Simulation summary

Q: What does rev-vdW-DF2 give for tetragonal AsKRh (space group P4/nmm)?
A: The density is 4.38 g/cm^3, the ΔE vs. competing phases is -11 meV atom⁻¹ and the N(EF) is 0.58 per eV per atom.

Q: What does r2SCAN meta-GGA give for orthorhombic Ga3Pt5 (space group Cmmm)?
A: The density is 16.53 g/cm^3, the ΔE vs. competing phases is 24 meV atom⁻¹, the cohesive energy is 5.18 eV per atom and the N(EF) is 0.31 per eV per atom.

Q: What does r2SCAN meta-GGA give for triclinic F7HgNa3 (space group P1)?
A: The density is 3.54 g/cm^3, the ΔE vs. competing phases is 71 meV atom⁻¹ and the cohesive energy is 2.94 eV per atom.

Task: estimate the r2SCAN meta-GGA result for orthorhombic CoErGe2 (space group Cmcm).
Answer: density 8.99 g/cm^3, ΔE vs. competing phases 26 meV atom⁻¹ and N(EF) 0.41 per eV per atom

Task: estimate the r2SCAN meta-GGA result for Sc2Ni12P7 (space group P-6).
Answer: density 6.82 g/cm^3, ΔE vs. competing phases -27 meV atom⁻¹, cohesive energy 4.97 eV per atom and N(EF) 0.52 per eV per atom

Task: estimate the r2SCAN meta-GGA result for SrMnTeO6 (space group P312).
Answer: density 5.02 g/cm^3, ΔE vs. competing phases -68 meV atom⁻¹ and cohesive energy 4.75 eV per atom

Task: estimate the r2SCAN meta-GGA result for HfZrN2 (space group R-3m).
Answer: density 10.48 g/cm^3, ΔE vs. competing phases 50 meV atom⁻¹ and N(EF) 0.31 per eV per atom

Task: estimate the r2SCAN+rVV10 result for rhombohedral InPbRh3S2 (space group R-3m).
Answer: density 9.07 g/cm^3, ΔE vs. competing phases -31 meV atom⁻¹, cohesive energy 4.74 eV per atom and N(EF) 0.03 per eV per atom

Q: What does r2SCAN meta-GGA give for tetragonal CoMn8 (space group I4/mmm)?
A: The density is 6.52 g/cm^3, the ΔE vs. competing phases is 35 meV atom⁻¹, the cohesive energy is 3.43 eV per atom and the N(EF) is 0.72 per eV per atom.

Q: What does r2SCAN meta-GGA give for monoclinic LiO4Ti2 (space group C2/m)?
A: The density is 3.73 g/cm^3, the ΔE vs. competing phases is 46 meV atom⁻¹ and the cohesive energy is 6.24 eV per atom.

Q: What does r2SCAN+rVV10 give for AgSe2 (space group Pa-3)?
A: The density is 6.51 g/cm^3, the ΔE vs. competing phases is -25 meV atom⁻¹, the cohesive energy is 2.95 eV per atom and the N(EF) is 0.49 per eV per atom.

Task: estimate the r2SCAN meta-GGA result for Ac3PbC (space group Pm-3m).
Answer: density 9.10 g/cm^3, ΔE vs. competing phases 85 meV atom⁻¹, cohesive energy 4.57 eV per atom and N(EF) 0.51 per eV per atom

Q: What does rev-vdW-DF2 give for Bi2Te3-type In2Te3 (space group R-3m)?
A: The density is 6.61 g/cm^3, the ΔE vs. competing phases is 24 meV atom⁻¹ and the N(EF) is 0.25 per eV per atom.
As measured, In2Te3 (sphalerite, F-43m) has a density of 5.8 g/cm³ (high-temperature form).

Q: What does r2SCAN meta-GGA give for rhombohedral ordered ZnTe0.75S0.25 (space group R3m)?
A: The density is 5.35 g/cm^3, the ΔE vs. competing phases is 58 meV atom⁻¹ and the cohesive energy is 2.57 eV per atom.

Task: estimate the r2SCAN meta-GGA result for CaCdGe (space group P-62m).
Answer: density 5.43 g/cm^3, ΔE vs. competing phases -63 meV atom⁻¹, cohesive energy 2.93 eV per atom and N(EF) 0.04 per eV per atom

Task: estimate the r2SCAN+rVV10 result for α-SeSn.
Answer: density 6.04 g/cm^3, ΔE vs. competing phases -91 meV atom⁻¹ and cohesive energy 3.56 eV per atom
When it is measured, the density is 6.174 g/cm³ (orthorhombic) and the cohesive energy is 619 kJ/mol (heats of formation).